Calculated properties

| crystal | space group | theory | result |
|---|---|---|---|
| Bi4La2O9 | C2 | MACE-MPA-0 (machine-learned potential) | ΔHf -2.13 eV atom⁻¹ |
| Bi2Ba | Fd-3m | DFT-PBEsol | N(E) within ~0.2 eV of EF 0.609 states/eV per atom |
| Ba4Ge2N4Br2ICl | P1 | DFT-r2SCAN | me* 0.46 m₀ |
| CdCu2GeTe4 | Ama2 | DFT-PBEsol | cell volume per atom 28.4 Å^3/atom |